1. HfSc4Zr (C2/c): r²SCAN elastic constant C44 29.3 GPa, elastic constant C55 40.7 GPa, elastic constant C66 29.9 GPa, elastic constant C15 -0.1 GPa, elastic constant C25 0.0 GPa, elastic constant C35 0.1 GPa
2. Al4Fe2O12Zn3 (C2/m): r2SCAN+U elastic constant C46 -26.5 GPa
3. PdScZr2 (I4/mmm): r²SCAN elastic constant C11 154 GPa, elastic constant C12 81.7 GPa, elastic constant C13 77.5 GPa, elastic constant C33 128 GPa, elastic constant C44 55.5 GPa, elastic constant C66 47.5 GPa
4. CuS5Sb2Sc (Cmc21): r2SCAN+rVV10 elastic constant C44 29.1 GPa, elastic constant C55 30.1 GPa, elastic constant C66 20.1 GPa